Simulation summary

zinc antimonite (P4$_{2}$/mbc, #135), Al$_{\mathrm{Zn}}$ defect, on 1 of 4 sublattice sites | GGA-PBE | substitution energy E$_{sub}$: -2.7 eV